We ran r²SCAN+D3(BJ) on Mg2In2S3Te2 in P-3m1 (remark: without LO-TO splitting) and found that its highest Γ-point phonon frequency is 395 cm⁻¹.
When YTeBr in Pmmn (+1% biaxial strain in the (001) plane) is calculated with PET-MAD-S 1.6+D3(BJ) (machine-learned potential), the average volume per atom is 35 A^3/atom.
When Cd5S3SeTe in Imm2 is calculated with GGA-PBEsol, the CBM effective mass is 0.07 m_e.
We ran rVV10 on YZnPS in R-3m and found that its calculated electronic band gap is 0.9 eV.